Ga4NP2Sb (P-4m2, no. 115) by GGA-PBE → density of states N(E) averaged over approximately E_F ± 0.2 eV 0.115 states/eV per atom
HfZr3N4 (hafnium zirconium nitride) (Cmmm, no. 65) by GGA-PBE → density of states N(E) averaged over approximately E_F ± 0.2 eV 0.316 states/eV per atom
La2AgInSb4 (lanthanum silver indium antimonide) (P-4m2, no. 115), 3 GPa by GGA-PBE → density of states N(E) averaged over approximately E_F ± 0.2 eV 0.464 states/eV per atom
B2 FeCo (Pm-3m, no. 221) by DFT-LDA → density of states N(E) averaged over approximately E_F ± 0.2 eV 0.893 states/eV per atom, spin polarization around the Fermi energy -69.65 %, largest single-site spin moment (m_max) 2.527 Bohr magnetons [lab value: ordered moment 2.9 μB (for Fe, ordered alloy, neutron diffraction and magnetometer)]